DFT results

[r²SCAN ΔSCF on r²SCAN+rVV10 geometries] amorphous SiO2 with 4.1 OH per nm², Ge atom (in Cl2Ge; bonded to 2 Cl, and to 2 O of the surface) of the adsorbed product of the step O-H* + O-GeCl3* → (O)2GeCl2* + HCl (earlier: GeCl4 binds at O-H and loses Cl as HCl), coverage 0.69 per nm² (remark: not checked against measurements; one small patch, and a learned potential made the glass; the surface is metastable, as it has a lower form; a 3p hole stands in for the 3d one; the product may have lower forms): germanium 3d5/2 core-electron binding energy shift (ΔCEBE) from Ge bonded to 4 Cl in gaseous GeCl4 = -0.85 eV, ΔBE_initial(Ge 3d5/2) vs. Ge bonded to 4 Cl in GeCl4(g) = -0.37 eV, core-hole screening part of the Ge 3d5/2 CLS relative to Ge coordinated to 4 Cl in an isolated GeCl4 molecule = -0.48 eV